Computed values

Crystal	Case	Theory	Remark	¹⁷⁷Hf Fermi contact hyperfine interaction [MHz]	¹⁷⁷Hf dipolar HFC A_dip (A∥ = A_iso + 2A_dip) [MHz]
baddeleyite-type hafnium oxide	La–vacancy defect pair (La(Hf)–V(O)), charge +2, spin 1/2, on the O site with 3 Hf at a mean 2.08 Å, about C1 symmetry, nucleus: Hf with 7 O at 2.03 to 2.59 Å, 2.59 Å from the atom with the most spin	HSE06	the isotropic part lacks core polarization	-4.24	0.17